Calculated properties

CuCl(110), reaction Cu* + Cl* + CH3OH(g) → Cu(OCH3)* + HCl(g) at a top Cu atom (originally bonded to 3 Cl), simulation cell with a 1.60 nm² cross-section parallel to the surface; HSE06-D3(BJ)//r2SCAN+rVV10 (remark: not checked against measurements; the whole slab distorted, so it may not be the real surface); reaction energy of the ligand's uptake 1.22 eV
Si(100)-(2×1), with one NH2 and one H on each dimer, and every NH2 on the same side of the row, F atom (bonded to Si of the surface; one of 2 alike) of reacted XeF2 (split into Xe (with no bond to the surface) and 2 × F (on Si)), coverage 0.85 per nm²; r2SCAN+rVV10 (remark: other products may be lower); bond length F-Si (to the surface) 1.61 Å; height above the adsorbate-free surface's top heavy atom -0.1 Å
three-reactant thermal ALD of cobalt on the Co(0001) facet, with a CoH(PF3)4 dose, then an O2 dose, then a CH3OH dose, doses: 10 Pa for 2 s then 100 Pa for 10 s then 100 Pa for 10 s, with 5 s purges; a mean-field microkinetic model on r2SCAN+rVV10//rev-vdW-DF2 (worse than guessing on published processes) (remark: this model missed its lab check; no growth of Co, with solid Co3O4 favoured; that may be false, as this functional puts deposition too far uphill; not yet steady; a gap in growth may be false, as a full layer can jam in the model); net Co growth per cycle (400 °C) 0.00 atoms/nm²
amorphous In-Ga-Zn oxide (In:Ga:Zn = 3:1:1), O atom (bonded to 3 In and 1 Zn; 2.66 Å from the defect) at an O vacancy with one H 4.0 Å away (charge -1; as H on metal; the missing O was bonded to 2 In and 2 Zn; the metals nearest to the vacant site are Ga at 1.6 Å, In at 1.6 Å, Zn at 2.1 Å, Ga at 3.2 Å and Zn at 3.4 Å); HSE06 on r2SCAN geometries (remark: such values missed their lab check; a learned potential made the glass; it may ionize in a larger cell; metals trap two of the electrons, and in HSE06 such forms are almost never as stable as charge +1); quadrupole coupling C_Q of ¹⁷O 3.34 MHz
interstitial molecular O2 in amorphous InGaZnO4 quenched at 270 K/ps, averaged over sites lining the voids; HSE06 + transition-state theory with r2SCAN prefactors (remark: a learned potential made the glass; not checked against measurements; it may sooner change its charge at most sites; a lower hop is often missed; one hop doesn't show how mobile it is); log10 of the lowest-barrier hop's rate per second (charge 0, O2 moves to another place, at 100 °C) -9.8; log10 of the lowest-barrier hop's rate per second (charge 0, O2 moves to another place, at 250 °C) -3.6; log10 of the lowest-barrier hop's rate per second (charge 0, O2 moves to another place, at 400 °C) -0.1
Al3Ni2 (P-3m1), point defect F_i, HF/H2 atmosphere at 1 bar per gas, in the absence of compound formation; RPBE on rescaled r2SCAN geometries (remark: not checked against measurements); log10 of the solubility in F atoms per host atom (100 °C) -11.1; log10 of the solubility in F atoms per host atom (400 °C) -8.0; log10 of the solubility in F atoms per host atom (800 °C) -6.5
RuCl4 on the Al-terminated (100) surface of RuAl precovered with 16.7 H/nm², 1.07 nm² of surface per periodic cell; r2SCAN+rVV10//rev-vdW-DF2 (remark: the same calculation in rev-vdW-DF2 missed its lab check on clean surfaces; the layer rearranges into a higher form than its reference, and a lower one may exist; it may split as it lands; may be bound too weakly, as this method favours another spin); adsorption energy (negative if bound) -7.78 eV; change in adsorption energy from the clean surface (positive if weaker) -0.74 eV
amorphous hydrogenated silicon carbide (a-SiC:H) containing 42 at.% hydrogen (Si40C44H60 model), reaction Si-CH3 + HBr → Si-Br + CH4 of one molecule with one Si-CH3 bond, single reactive Si–C bond (1.87 Å, chosen for low TS energy), attacked Si coordinated to 1 H and 3 C, leaving C coordinated to 3 H and 1 Si, making 107°, 112° and 114° with the bond; rev-vdW-DF2 on r2SCAN+rVV10 geometries (remark: not checked against measurements; the glass is a bond-switching model); energy of the molecule beside the bond before it reacts (relative to the free gas and the empty glass) 0.11 eV